{"compound": "gas-phase reaction Sn(OMe)4 + H2S → Sn(OMe)3(SH) + MeOH", "method": "transition-state theory on CCSD(T)//PBE0-D3(BJ)", "remark": "not checked against measurements; the reactants first form a complex; the barrier from the reactants' complex may be much higher", "log10 of the rate per molecule in s⁻¹ under 100 Pa of the co-reactant (200 °C)": 1.4, "log10 of the rate per molecule in s⁻¹ under 100 Pa of the co-reactant (300 °C)": 1.5, "log10 of the rate per molecule in s⁻¹ under 100 Pa of the co-reactant (400 °C)": 1.7}
{"compound": "gas-phase reaction V(OMe)4 + NH3 → V(NH2)(OMe)3 + MeOH", "method": "transition-state theory on ωB97M-V//PBE0-D3(BJ)", "remark": "not checked against measurements; the barrier from the reactants' complex may be much higher", "log10 of the rate per molecule in s⁻¹ under 100 Pa of the co-reactant (200 °C)": -4.2, "log10 of the rate per molecule in s⁻¹ under 100 Pa of the co-reactant (300 °C)": -3.0, "log10 of the rate per molecule in s⁻¹ under 100 Pa of the co-reactant (400 °C)": -2.1}
{"compound": "gas-phase reaction Nb(OMe)5 + H2O → Nb(OH)(OMe)4 + MeOH", "method": "transition-state theory on CCSD(T)//PBE0-D3(BJ)", "remark": "not checked against measurements; the saddle lies below the separated products; the reactants first form a complex; the barrier from the reactants' complex may be much higher", "log10 of the rate per molecule in s⁻¹ under 100 Pa of the co-reactant (200 °C)": 3.4, "log10 of the rate per molecule in s⁻¹ under 100 Pa of the co-reactant (300 °C)": 3.1, "log10 of the rate per molecule in s⁻¹ under 100 Pa of the co-reactant (400 °C)": 2.9}
{"compound": "gas-phase reaction Ge(NMe2)4 + HF → GeF(NMe2)3 + HNMe2", "method": "transition-state theory on r2SCAN-D4//PBE0-D3(BJ)", "remark": "not checked against measurements; the reactants first form a complex; the barrier from the reactants' complex may be much higher", "log10 of the rate per molecule in s⁻¹ under 100 Pa of the co-reactant (200 °C)": 4.1, "log10 of the rate per molecule in s⁻¹ under 100 Pa of the co-reactant (300 °C)": 3.9, "log10 of the rate per molecule in s⁻¹ under 100 Pa of the co-reactant (400 °C)": 3.7}
{"compound": "gas-phase reaction Rh(hfac)(CO)2 + H2 → RhH(CO)2 + Hhfac", "system": "hfac: hexafluoroacetylacetonato", "method": "transition-state theory on ωB97M(2)//PBE0-D3(BJ)", "remark": "not checked against measurements; the saddle lies below the separated products; oxidative addition wasn't searched", "log10 of the rate per molecule in s⁻¹ under 100 Pa of the co-reactant (200 °C)": -7.9, "log10 of the rate per molecule in s⁻¹ under 100 Pa of the co-reactant (300 °C)": -5.6, "log10 of the rate per molecule in s⁻¹ under 100 Pa of the co-reactant (400 °C)": -4.1}
{"compound": "gas-phase reaction CoI2 + SiH4 → CoHI + SiH3I", "method": "transition-state theory on CCSD(T)//PBE0-D3(BJ)", "remark": "not checked against measurements; the saddle lies below the separated products; spin-orbit coupling is treated only roughly; oxidative addition wasn't searched", "log10 of the rate per molecule in s⁻¹ under 100 Pa of the co-reactant (200 °C)": -4.9, "log10 of the rate per molecule in s⁻¹ under 100 Pa of the co-reactant (300 °C)": -3.3, "log10 of the rate per molecule in s⁻¹ under 100 Pa of the co-reactant (400 °C)": -2.2}
{"compound": "gas-phase reaction GeI4 + HF → GeFI3 + HI", "method": "transition-state theory on CCSD(T)//PBE0-D3(BJ)", "remark": "not checked against measurements; the barrier from the reactants' complex may be much higher", "log10 of the rate per molecule in s⁻¹ under 100 Pa of the co-reactant (200 °C)": -11.8, "log10 of the rate per molecule in s⁻¹ under 100 Pa of the co-reactant (300 °C)": -9.2, "log10 of the rate per molecule in s⁻¹ under 100 Pa of the co-reactant (400 °C)": -7.3}
{"compound": "gas-phase reaction AlMe2Cl + HF → AlMe2F + HCl", "method": "transition-state theory on CCSD(T)//PBE0-D3(BJ)", "remark": "not checked against measurements; the saddle lies below the separated products; the reactants first form a complex; the barrier from the reactants' complex may be much higher", "log10 of the rate per molecule in s⁻¹ under 100 Pa of the co-reactant (200 °C)": 5.9, "log10 of the rate per molecule in s⁻¹ under 100 Pa of the co-reactant (300 °C)": 5.3, "log10 of the rate per molecule in s⁻¹ under 100 Pa of the co-reactant (400 °C)": 4.9}
{"compound": "gas-phase reaction SiI4 + HF → SiFI3 + HI", "method": "transition-state theory on PBE0-D3(BJ)", "remark": "not checked against measurements; the barrier from the reactants' complex may be much higher", "log10 of the rate per molecule in s⁻¹ under 100 Pa of the co-reactant (200 °C)": -9.4, "log10 of the rate per molecule in s⁻¹ under 100 Pa of the co-reactant (300 °C)": -7.1, "log10 of the rate per molecule in s⁻¹ under 100 Pa of the co-reactant (400 °C)": -5.4}
{"compound": "the gas-phase reaction BiMe3 + NH3 → BiMe2(NH2) + CH4", "method": "transition-state theory on r2SCAN-D4//PBE0-D3(BJ)", "remark": "not checked against measurements; the barrier from the reactants' complex may be much higher", "log10 of the rate per molecule in s⁻¹ under 100 Pa of the co-reactant (200 °C)": -14.6, "log10 of the rate per molecule in s⁻¹ under 100 Pa of the co-reactant (300 °C)": -11.5, "log10 of the rate per molecule in s⁻¹ under 100 Pa of the co-reactant (400 °C)": -9.2}
{"compound": "gas-phase reaction AlMe3 + NH3 → AlMe2(NH2) + CH4", "method": "transition-state theory on ωB97M(2)//PBE0-D3(BJ)", "remark": "not checked against measurements; the barrier from the reactants' complex may be much higher", "log10 of the rate per molecule in s⁻¹ under 100 Pa of the co-reactant (200 °C)": -0.3, "log10 of the rate per molecule in s⁻¹ under 100 Pa of the co-reactant (300 °C)": 0.2, "log10 of the rate per molecule in s⁻¹ under 100 Pa of the co-reactant (400 °C)": 0.6}
{"compound": "the gas-phase reaction RuCp(allyl)(CO) + H2 → Ru(allyl)H(CO) + CpH", "method": "transition-state theory on r2SCAN-D4//PBE0-D3(BJ)", "remark": "not checked against measurements; the saddle lies below the separated products; oxidative addition wasn't searched", "log10 of the rate per molecule in s⁻¹ under 100 Pa of the co-reactant (200 °C)": -15.0, "log10 of the rate per molecule in s⁻¹ under 100 Pa of the co-reactant (300 °C)": -11.6, "log10 of the rate per molecule in s⁻¹ under 100 Pa of the co-reactant (400 °C)": -9.2}
{"compound": "the gas-phase reaction Bi(NMe2)3 + H2O → Bi(NMe2)2(OH) + HNMe2", "method": "transition-state theory on ωB97M(2)//PBE0-D3(BJ)", "remark": "not checked against measurements; the barrier from the reactants' complex may be much higher", "log10 of the rate per molecule in s⁻¹ under 100 Pa of the co-reactant (200 °C)": 2.0, "log10 of the rate per molecule in s⁻¹ under 100 Pa of the co-reactant (300 °C)": 2.2, "log10 of the rate per molecule in s⁻¹ under 100 Pa of the co-reactant (400 °C)": 2.3}
{"compound": "gas-phase reaction AsF3 + H2O → AsF2(OH) + HF", "method": "transition-state theory on CCSD(T)//PBE0-D3(BJ)", "remark": "not checked against measurements; the barrier from the reactants' complex may be much higher", "log10 of the rate per molecule in s⁻¹ under 100 Pa of the co-reactant (200 °C)": -6.6, "log10 of the rate per molecule in s⁻¹ under 100 Pa of the co-reactant (300 °C)": -4.9, "log10 of the rate per molecule in s⁻¹ under 100 Pa of the co-reactant (400 °C)": -3.8}
{"compound": "the gas-phase reaction RhCp(cod) + NH3 → Rh(NH2)(cod) + CpH", "system": "cod: 1,5-cyclooctadiene", "method": "transition-state theory on r2SCAN-D4//PBE0-D3(BJ)", "remark": "not checked against measurements; the saddle lies below the separated products; the barrier from the reactants' complex may be much higher", "log10 of the rate per molecule in s⁻¹ under 100 Pa of the co-reactant (200 °C)": -13.4, "log10 of the rate per molecule in s⁻¹ under 100 Pa of the co-reactant (300 °C)": -9.9, "log10 of the rate per molecule in s⁻¹ under 100 Pa of the co-reactant (400 °C)": -8.1}
{"compound": "the gas-phase reaction Ga(NEt2)3 + HF → GaF(NEt2)2 + HNEt2", "method": "transition-state theory on ωB97M-V//PBE0-D3(BJ)", "remark": "not checked against measurements; the reactants first form a complex; the barrier from the reactants' complex may be much higher", "log10 of the rate per molecule in s⁻¹ under 100 Pa of the co-reactant (300 °C)": 6.6, "log10 of the rate per molecule in s⁻¹ under 100 Pa of the co-reactant (400 °C)": 5.9}
{"compound": "gas-phase reaction Bi(OEt)3 + NH3 → Bi(NH2)(OEt)2 + EtOH", "method": "transition-state theory on CCSD(T)//PBE0-D3(BJ)", "remark": "not checked against measurements; the saddle lies below the separated products; the barrier from the reactants' complex may be much higher", "log10 of the rate per molecule in s⁻¹ under 100 Pa of the co-reactant (200 °C)": -2.6, "log10 of the rate per molecule in s⁻¹ under 100 Pa of the co-reactant (300 °C)": -1.8, "log10 of the rate per molecule in s⁻¹ under 100 Pa of the co-reactant (400 °C)": -1.3}
{"compound": "gas-phase reaction GeH4 + HF → GeH3F + H2", "method": "transition-state theory on ωB97M-V//PBE0-D3(BJ)", "remark": "not checked against measurements; a structure keeps a stray imaginary mode; the barrier from the reactants' complex may be much higher", "log10 of the rate per molecule in s⁻¹ under 100 Pa of the co-reactant (200 °C)": -13.5, "log10 of the rate per molecule in s⁻¹ under 100 Pa of the co-reactant (300 °C)": -10.3, "log10 of the rate per molecule in s⁻¹ under 100 Pa of the co-reactant (400 °C)": -8.1}
{"compound": "gas-phase reaction SnBr4 + H2O → SnBr3(OH) + HBr", "method": "transition-state theory on ωB97M(2)//PBE0-D3(BJ)", "remark": "not checked against measurements; the barrier from the reactants' complex may be much higher", "log10 of the rate per molecule in s⁻¹ under 100 Pa of the co-reactant (200 °C)": -5.5, "log10 of the rate per molecule in s⁻¹ under 100 Pa of the co-reactant (300 °C)": -4.0, "log10 of the rate per molecule in s⁻¹ under 100 Pa of the co-reactant (400 °C)": -2.8}
{"compound": "gas-phase reaction InBr3 + HF → InFBr2 + HBr", "method": "transition-state theory on ωB97M-V", "remark": "not checked against measurements; the saddle lies below the separated products; a lower saddle may have been missed; the barrier from the reactants' complex may be much higher", "log10 of the rate per molecule in s⁻¹ under 100 Pa of the co-reactant (200 °C)": -0.2, "log10 of the rate per molecule in s⁻¹ under 100 Pa of the co-reactant (300 °C)": 0.7, "log10 of the rate per molecule in s⁻¹ under 100 Pa of the co-reactant (400 °C)": 1.1}
{"compound": "gas-phase reaction SiCl4 + H2S → SiCl3(SH) + HCl", "method": "transition-state theory on r2SCAN-D4//PBE0-D3(BJ)", "remark": "not checked against measurements; the barrier from the reactants' complex may be much higher", "log10 of the rate per molecule in s⁻¹ under 100 Pa of the co-reactant (200 °C)": -12.6, "log10 of the rate per molecule in s⁻¹ under 100 Pa of the co-reactant (300 °C)": -9.8, "log10 of the rate per molecule in s⁻¹ under 100 Pa of the co-reactant (400 °C)": -7.9}
{"compound": "gas-phase reaction MoF4 + NH3 → MoF3(NH2) + HF", "method": "transition-state theory on PBE0-D3(BJ)", "remark": "not checked against measurements; the saddle lies below the separated products; the barrier from the reactants' complex may be much higher", "log10 of the rate per molecule in s⁻¹ under 100 Pa of the co-reactant (200 °C)": 1.5, "log10 of the rate per molecule in s⁻¹ under 100 Pa of the co-reactant (300 °C)": 1.8, "log10 of the rate per molecule in s⁻¹ under 100 Pa of the co-reactant (400 °C)": 2.1}
{"compound": "gas-phase reaction SiPh(OMe)3 + HF → SiPhF(OMe)2 + MeOH", "method": "transition-state theory on CCSD(T)//PBE0-D3(BJ)", "remark": "not checked against measurements; the barrier from the reactants' complex may be much higher", "log10 of the rate per molecule in s⁻¹ under 100 Pa of the co-reactant (200 °C)": -4.8, "log10 of the rate per molecule in s⁻¹ under 100 Pa of the co-reactant (300 °C)": -3.6, "log10 of the rate per molecule in s⁻¹ under 100 Pa of the co-reactant (400 °C)": -2.7}
{"compound": "gas-phase reaction In(OMe)3 + H2S → In(OMe)2(SH) + MeOH", "method": "transition-state theory on ωB97M(2)//PBE0-D3(BJ)", "remark": "not checked against measurements; the reactants first form a complex; the barrier from the reactants' complex may be much higher; at the collision or kT/h limit", "log10 of the rate per molecule in s⁻¹ under 100 Pa of the co-reactant (200 °C)": 6.8}